Crystal & Case & Theory & Remark & Binding energy (positive if bound) relative to a free Cl atom (charge 0 before and after) [eV] & Binding energy (positive if bound) relative to a free Cl atom (charge -1 before and after) [eV] & Binding energy (positive if bound) relative to a free Cl atom (Fermi level at the VBM of GaN) [eV] & Binding energy (positive if bound) relative to a free Cl atom (Fermi level at mid-gap of GaN) [eV] & Binding energy (positive if bound) relative to a free Cl atom (Fermi level at the CBM of GaN) [eV] \\
\hline
dangling bond on a Ga atom bonded to three N, with Cl added, near the interface of SiO2 on the polar orientations of GaN & 0.6 Å deep in GaN, interface 1, Ga-face (0001) GaN/SiO2 & r²SCAN & one site in one model; the site was built around H, so may be tight; a lower structure may be missing; the passivant doesn't stay bonded at the defect; the defect moves or rebonds away from this site; not checked against measurements & 3.91 & 4.00 & 1.68 & 2.86 & 3.91 \\